Calculated properties

r2SCAN+rVV10 run on Rb4Y3USe8 (space group R-3m) finished: unsigned on-site spin magnetic moment (U, w/ SOC) = 2.54 μB, total spin moment (SOC included) = 2.88 μB per formula unit
r2SCAN+U run on trigonal KCaPuBr6 (space group P-31c) finished: unsigned on-site spin magnetic moment (Pu, w/ SOC) = 4.65 μB, total spin moment (SOC included) = 4.86 μB per formula unit
DFT-r2SCAN run on MnNp3S6 (space group Cmc21) finished: unsigned on-site spin magnetic moment (Mn, w/ SOC) = 4.08 μB
r2SCAN+rVV10 run on rhombohedral FrGdS2 (space group R-3m) finished: unsigned on-site spin magnetic moment (Gd, w/ SOC) = 6.94 μB
DFT-r2SCAN run on Rb4SrPu3O12 (space group Im-3m) finished: unsigned on-site spin magnetic moment (Pu, w/ SOC) = 1.79 μB, total spin moment (SOC included) = 5.65 μB per formula unit
r2SCAN+U run on monoclinic SrCoNpO5 (space group C2/c) finished: unsigned on-site spin magnetic moment (Co, w/ SOC) = 2.45 μB, unsigned on-site spin magnetic moment (Np, w/ SOC) = 1.01 μB, total spin moment (SOC included) = 3.94 μB per formula unit
DFT-r2SCAN run on LiLa2PuS5 (space group Cmc21) finished: unsigned on-site spin magnetic moment (Pu, w/ SOC) = 4.42 μB
DFT-r2SCAN run on tetragonal Mn2Pt9Sb (space group P4/mmm) finished: unsigned on-site spin magnetic moment (Mn, w/ SOC) = 4.12 μB
r2SCAN+U+rVV10 run on orthorhombic K2TlCuBr5 (space group Cmc21) finished: unsigned on-site spin magnetic moment (Tl, w/ SOC) = 0.19 μB
r2SCAN+rVV10 run on RbPa2Br8 (space group P-1) finished: unsigned on-site spin magnetic moment (Pa, w/ SOC) = 1.22 μB, total spin moment (SOC included) = 2.82 μB per formula unit
DFT-r2SCAN run on monoclinic Mg2VNi3Bi3 (space group Cc) finished: unsigned on-site spin magnetic moment (V, w/ SOC) = 1.61 μB
r2SCAN+rVV10 run on TlCrSnS4 (space group Pm) finished: unsigned on-site spin magnetic moment (Cr, w/ SOC) = 2.75 μB
r2SCAN+U run on rhombohedral NiTi3Sb2(PO4)6 (space group R3) finished: unsigned on-site spin magnetic moment (Ni, w/ SOC) = 1.70 μB, total spin moment (SOC included) = 4.00 μB per formula unit
DFT-r2SCAN run on triclinic Hg2OsF8 (space group P-1) finished: unsigned on-site spin magnetic moment (Os, w/ SOC) = 0.96 μB
DFT-r2SCAN run on cubic ScTiCoIr (space group F-43m) finished: unsigned on-site spin magnetic moment (Ti, w/ SOC) = 0.22 μB, unsigned on-site spin magnetic moment (Co, w/ SOC) = 1.54 μB, unsigned on-site spin magnetic moment (Ir, w/ SOC) = 0.16 μB, total spin moment (SOC included) = 1.01 μB per formula unit
r2SCAN+U run on rhombohedral Fr2KVF6 (space group R-3m) finished: unsigned on-site spin magnetic moment (V, w/ SOC) = 1.55 μB, total spin moment (SOC included) = 2.00 μB per formula unit